Simulation summary

## zinc blende magnesium telluride, temperature: 600, bands: hse06, carriers: electrons, doping: 19
phonons at Γ and the response to a field (r²SCAN) results
static permittivity, as AMSET was given it: 7.3
polar phonon's effective energy: 36 meV

## ordered HgAs0.5P1.5 (P2_1), temperature: 600, bands: hse06, carriers: holes, doping: 19
phonons at Γ and the response to a field (r²SCAN+rVV10) results
static permittivity, as AMSET was given it: 16.6
polar phonon's effective energy: 11 meV